Q: What does DFT (PBEsol) give for orthorhombic Mo2NbTi (Imm2) (+0.8% (001) biaxial strain)?
A: The average DOS within approximately ±0.2 eV of the Fermi level is 0.888 states/eV per atom, the strain energy is 1.651 meV per atom and the mean in-plane stress (negative in compression) is 2.205 GPa.

Task: estimate the DFT (PBEsol) result for K4AgAuSbAs (Cm) (+1.5% biaxial strain in the (001) plane, other dimensions held).
Answer: computed bandgap energy 1.03 eV

Task: estimate the DFT (PBEsol) result for rhombohedral O12WY6 (R-3) (remark: doubtful: it includes the strain energy of another functional's geometry).
Answer: E_f -3.46 eV/atom
Experiment gives it a formation enthalpy of -6694 kJ/mol, or -3.6515 eV/atom.

Q: What does PBE+D3(BJ) give for rhombohedral ClNZn2 (R3m) (ε_biax = +2% in the (0001) plane, all other strains zero)?
A: The strain energy is 7.571 meV per atom and the mean in-plane stress (negative in compression) is 3.723 GPa.

Q: What does DFT (PBE) give for triclinic Se5Te4 (P1) (ordered P1 structure with 22% unlike-atom pairs) (remark: doubtful: it includes the strain energy of another functional's geometry)?
A: The E_f is 0.04 eV/atom.

Q: What does DFT-LDA give for hexagonal Ni2Sn (P6_3/mmc)?
A: The E_f is -0.09 eV/atom.

Q: What does DFT (PBEsol) give for YSc2AlN4 (I4/mmm)?
A: The bulk modulus B is 201 GPa.

Task: estimate the MACE-MPA-0 (machine-learned potential) result for rhombohedral CdSeTeZn (R3m) (+1.2% (10-10) biaxial strain).
Answer: mean atomic volume 30.4 Å^3/atom

Task: estimate the rSCAN result for cubic F6NaTiTl (F-43m) (remark: doubtful: it includes the strain energy of another functional's geometry).
Answer: E_f -3.20 eV/atom

Q: What does DFT (PBE) give for cubic AlGd3Ge (Pm-3m)?
A: The mean atomic volume is 32.5 Å^3/atom.

Task: estimate the MACE-MPA-0 (machine-learned potential) result for orthorhombic O3SiZn (Ibam) (+1% (100) biaxial strain).
Answer: strain energy 1.374 meV per atom and mean in-plane stress (negative in compression) 1.539 GPa

Q: What does TPSS give for tetragonal Mg2Mn2N (P4/mmm)?
A: The total magnetic moment per atom is 0.00 μ_B/atom.